## zinc blende Si0.5Ge0.5 (F-43m), silicon vacancy, an ordered alloy, charge -1, spin 3/2, about Td symmetry, nucleus: Si with 4 Ge at 2.40 to 2.42 Å, 2.42 Å from the atom with the most spin, mean of 12 alike
DD-PBE0 on HSE06 geometries results
remark: the isotropic part lacks core polarization
isotropic ²⁹Si hyperfine coupling a: -7.11 MHz
axial ²⁹Si hyperfine coupling b (A∥ = a + 2b): -1.87 MHz

## step in which adsorbed CH3C(C)CH3 and adsorbed O react to give adsorbed CH3C(C)CH2 and adsorbed OH on Ru(0001)
harmonic transition-state theory on RPBE//rev-vdW-DF2 results
log10 of the forward rate constant in s⁻¹ (200 °C, per site at unit coverages): 0.3
log10 of the forward rate constant in s⁻¹ (300 °C, per site at unit coverages): 2.5
log10 of the forward rate constant in s⁻¹ (400 °C, per site at unit coverages): 4.1
log10 of the backward rate constant in s⁻¹ (300 °C, per site at unit coverages): 7.7

## the reaction TiCpCl3* + SiCl3* → TiCpCl2* + SiCl4* on Si-terminated TiSi(210) (axes b < c < a)
harmonic transition-state theory on r2SCAN+rVV10//rev-vdW-DF2 results
remark: the same calculation in rev-vdW-DF2 missed its lab check on barriers
log10 of the forward rate constant in s⁻¹ (200 °C, per site at unit coverages): 1.1
log10 of the forward rate constant in s⁻¹ (300 °C, per site at unit coverages): 3.1
log10 of the forward rate constant in s⁻¹ (400 °C, per site at unit coverages): 4.5
log10 of the backward rate constant in s⁻¹ (300 °C, per site at unit coverages): 12.2

## Yb in place of Al at the 180° domain wall on (10-10) in wurtzite AlN, the zigzag inversion boundary IDB*, charge 0, one defect per 185 Å² of wall
r2SCAN on r2SCAN+rVV10 geometries results
remark: not checked against measurements
binding energy to the wall (positive if they attract): 0.051 eV
size of its energy difference between the two domains: 0.000 eV

## hydroxylated monoclinic ZrO2(-111), with 4.5 bridging OH per nm², MoO2Cl2 adsorbed on a full inhibitor layer of bis(dimethylamino)dimethylsilane (bound by SiMe2(NMe2)2 + H* → SiC4H12N* + C2H7N; 2.3 per nm²), 1.33 nm² cell
r2SCAN+rVV10 results
remark: the reference layer relaxed to a lower form
shortest distance from the molecule's Mo to an inhibitor's H: 3.24 Å
height of the precursor's Mo above the undisturbed layer's top heavy atom: 2.4 Å
net Bader charge of the adsorbed molecule: -0.02 e

## reaction Rh(acac)(CO)2* → Rh(acac)(CO)* + CO* on Rh(111) precovered with 10.2 H per nm², 1.57 nm² cell, acac: acetylacetonate
rev-vdW-DF2 results
Rh-C distance in the transition state (breaking bond): 3.05 Å
magnitude of the transition state's imaginary frequency (rigid slab): 114 cm-1
net Bader charge on the adsorbate in the transition state: -0.18 e
zero-point correction to the forward barrier: -0.02 eV

## monoclinic (P21/c) ZrO2 with Si on 6.25% of the cation sites and uncompensated vacancies on 1.56% of the O sites, stress-free, one quasi-random Zr30Si2O63 cell
r2SCAN+rVV10 results
effective coordination number of Si: 3.5
mean bond length of Si: 1.701 Å
effective coordination number of Zr: 6.5
mean bond length of Zr: 2.132 Å
effective coordination number of O: 3.1
mean bond length of O: 2.087 Å

## GaN, arsenic dopant on a nitrogen site, charge state +1, 1 unpaired electron, free-carrier scattering neglected, directionally averaged
HSE06 (partly with r2SCAN force constants) + T-matrix and Boltzmann transport results
remark: the same calculation in r2SCAN missed its lab check on dopants that give free carriers; the defect's scattering is probably a little low; leaves out scattering by the defect's spin or reorientation; rough, as its electronic state depends on the k-points
lattice thermal conductivity at 300 K (1e17 defects/cm³): 237 W/(m K)
lattice thermal conductivity at 300 K (1e18 defects/cm³): 228 W/(m K)
lattice thermal conductivity at 300 K (1e19 defects/cm³): 176 W/(m K)
lattice thermal conductivity at 300 K (1e20 defects/cm³): 77.7 W/(m K)